We ran HSE06 on hexagonal ErCuPb (No. 186) and found that its near-Fermi-level density of states (DOS, window half-width ≈ 0.2 eV) is 0.117 states/eV per atom, its near-EF spin polarization is 17.01 % and its largest atomic spin magnetic moment is 3.029 Bohr magnetons.
When a (110) slab of tetragonal CrMn2Al (No. 123) (6.0 Å thin film) is calculated with r2SCAN (remark: doubtful), the near-Fermi-level density of states (DOS, window half-width ≈ 0.2 eV) is 0.464 states/eV per atom, the near-EF spin polarization is -10.36 % and the largest atomic spin magnetic moment is 3.124 Bohr magnetons.
When the (100) surface of In5Ge (Cmmm) (10.6 Å film) is calculated with BEEF-vdW, the near-Fermi-level density of states (DOS, window half-width ≈ 0.2 eV) is 0.475 states/eV per atom.
When a (100) slab of tetragonal Y2ScGe2 (No. 127) (7.3 Å thin film) is calculated with PBEsol, the near-Fermi-level density of states (DOS, window half-width ≈ 0.2 eV) is 1.223 states/eV per atom.
When the (001) surface of Sr3Au4Cu2 (C2/m) (8.4 Å film) is calculated with HSE12s (remark: doubtful), the near-Fermi-level density of states (DOS, window half-width ≈ 0.2 eV) is 0.330 states/eV per atom.
When a (100) slab of monoclinic Zn2Ga2Al3 (No. 12) (17.1 Å thin film) is calculated with HSE06, the near-Fermi-level density of states (DOS, window half-width ≈ 0.2 eV) is 0.323 states/eV per atom.
When La2YRhPd2Sn3 (Amm2) is calculated with r2SCAN+SOC, the near-Fermi-level density of states (DOS, window half-width ≈ 0.2 eV) is 0.408 states/eV per atom.
We ran PBEsol+SOC on RhCo3 (Pm-3m) and found that its near-Fermi-level density of states (DOS, window half-width ≈ 0.2 eV) is 1.414 states/eV per atom, its largest atomic spin magnetic moment is 1.631 Bohr magnetons and its max. abs. orbital moment on a single atom is 0.075 Bohr magnetons.
When a (010) slab of orthorhombic VNiSi (No. 62) (3.5 Å thin film) is calculated with PBEsol, the near-Fermi-level density of states (DOS, window half-width ≈ 0.2 eV) is 0.920 states/eV per atom, the near-EF spin polarization is -7.26 % and the largest atomic spin magnetic moment is 0.641 Bohr magnetons.
When Sc4SnBiN2 (P-6m2) is calculated with EV93, the near-Fermi-level density of states (DOS, window half-width ≈ 0.2 eV) is 0.465 states/eV per atom.
When Ti2Co (I4/mcm) is calculated with r2SCAN, the near-Fermi-level density of states (DOS, window half-width ≈ 0.2 eV) is 1.119 states/eV per atom.
When a (11-20) slab of hexagonal Sc2SnN (No. 194) (6.5 Å thin film) is calculated with r2SCAN+SOC, the near-Fermi-level density of states (DOS, window half-width ≈ 0.2 eV) is 0.675 states/eV per atom.